cubic CaSnF6(001) surface (space group Fm-3m), film thickness 4.2 Å by DFT (LDA) → E_vac − E_VBM 9.22 eV
orthorhombic AgAlO2, P_O (3-fold site), site fraction 1/16 by r2SCAN+D3(BJ)-ATM → substitution energy 5.07 eV
NaTl2AlF6 (space group Fm-3m), (110) surface, 5.9 Å film by DFT-HSE06 → E_surf 0.29 J/m^2
monoclinic HfPtSe3Te (space group C2/m) by r2SCAN+rVV10 → calculated band gap 0.00 eV
rhombohedral In5NP4(11-20) surface (space group R3m), film thickness 8.1 Å by r2SCAN+D3(BJ)-ATM → E_vac − E_VBM 5.49 eV
SrRu2GeAs (space group I4mm), (100) surface, 8.5 Å film by DFT-r2SCAN → E_surf 1.61 J/m^2
rhombohedral GeSb2Te4 (space group R3m), Tl_Ge, site fraction 1/4 by rev-vdW-DF2 (remark: doubtful: it includes the strain energy of another functional's geometry) → substitution energy 0.15 eV
VWGe4 (space group P4/mmm) by DFT-r2SCAN → DOS within ~0.2 eV of E_F 0.355 states/eV per atom
tetragonal Sc2PdAu(110) surface (space group P4/mmm), film thickness 4.7 Å by r2SCAN+SOC → DOS within ~0.2 eV of E_F 0.820 states/eV per atom
orthorhombic Cs4AuBr3 (space group Cmmm), Se_Br (site 1 of 2), site fraction 1/12 by DFT-HSE06 → calculated largest E_g near the Fermi energy 2.518 eV, calculated energy of the lowest unoccupied state relative to the highest occupied state 1.233 eV, cell spin magnetic moment 1 Bohr magnetons
Y2O3, (001) slab, roughly 13 Å in thickness, outermost Y sites occupied by Gd by v2-sregTM → conduction band minimum below the vacuum level 1.74 eV
monoclinic Ca2Pd2TeSeO12 (space group C2) by HISS → direction-averaged hole mass m_h (harmonic mean) 3.022 m_e, ΔE_mix vs. P312 CaPdSeO6 and P312 CaPdTeO6 3.057 meV per atom